Calculated properties

Within r²SCAN, CoCr3P4 (Pm) is found to have a chromium 3d occupation number per atom of 5.1, a Cr 3d-band center vs. EF (occupied states) of -2.67 eV, a cobalt 3d occupation number per atom of 7.9, a Co 3d-band center vs. EF (occupied states) of -2.48 eV, a phosphorus 3p occupation number per atom of 3.7 and a P 3p-band center vs. EF (occupied states) of -4.42 eV.
UAl2O6 (C2/m) was studied in r²SCAN, where its oxygen 2p occupation number per atom equals 4.8 and its centroid of the occupied O 2p PDOS (E_VBM = 0) equals -2.44 eV.
W2VTa (F-43m) was studied in r²SCAN, where its tantalum 5d occupation number per atom equals 4.1, its Ta 5d-band center vs. EF (occupied states) equals -2.12 eV, its vanadium 3d occupation number per atom equals 3.9, its V 3d-band center vs. EF (occupied states) equals -1.36 eV, its tungsten 5d occupation number per atom equals 5.0 and its W 5d-band center vs. EF (occupied states) equals -2.34 eV.
YF3 (Cmcm) was studied in r²SCAN, where its yttrium 4d occupation number per atom equals 0.9, its centroid of the occupied Y 4d PDOS (E_VBM = 0) equals -2.39 eV, its fluorine 2p occupation number per atom equals 5.6 and its centroid of the occupied F 2p PDOS (E_VBM = 0) equals -1.52 eV.
Within r²SCAN, AlAu4MgSc2 (R-3m) is found to have a scandium 3d occupation number per atom of 2.0, a Sc 3d-band center vs. EF (occupied states) of -2.62 eV, a gold 5d occupation number per atom of 9.6, an Au 5d-band center vs. EF (occupied states) of -5.24 eV, an aluminum 3p occupation number per atom of 2.7 and an Al 3p-band center vs. EF (occupied states) of -3.60 eV.
Sn3Mo2Nb4C3 (C2/c) was studied in r²SCAN, where its niobium 4d occupation number per atom equals 4.2, its Nb 4d-band center vs. EF (occupied states) equals -3.41 eV, its molybdenum 4d occupation number per atom equals 5.2, its Mo 4d-band center vs. EF (occupied states) equals -3.27 eV, its tin 5s occupation number per atom equals 1.4 and its Sn 5s-band center vs. EF (occupied states) equals -8.09 eV.
Within r²SCAN, InCo2Ti3 (P4/mmm) is found to have an indium 5p occupation number per atom of 2.5 and an In 5p-band center vs. EF (occupied states) of -3.09 eV.
PdRh2Ba8 (C2/m) was studied in r²SCAN, where its barium 5p occupation number per atom equals 6.0, its Ba 5p-band center vs. EF (occupied states) equals -14.11 eV, its rhodium 4d occupation number per atom equals 9.1, its Rh 4d-band center vs. EF (occupied states) equals -1.73 eV, its palladium 4d occupation number per atom equals 9.7 and its Pd 4d-band center vs. EF (occupied states) equals -2.62 eV.